First-principles data

- WSi2 in No. 139, F interstitial defect, most stable site, F next to 1 Si and 1 W: r²SCAN minimum F-Si distance 1.57 Å, minimum F-W distance 1.98 Å, d(F–nearest ideal Si site) 0.93 Å
- gas-phase ligand exchange NbH3Cp2 + SiH2Cl2 → NbH2Cp2Cl + SiH3Cl: transition-state theory with Eckart tunneling on PBE0-D3(BJ)//ωB97X-D3(BJ) (remark: not checked against measurements; part of the path wasn't followed, so the barrier may be higher) log10 k_HPL at 100 °C (k in cm³/molecule/s) -27.6, log10 k_HPL at 200 °C (k in cm³/molecule/s) -24.9, log10 k_HPL at 300 °C (k in cm³/molecule/s) -23.1, log10 k_HPL at 400 °C (k in cm³/molecule/s) -21.8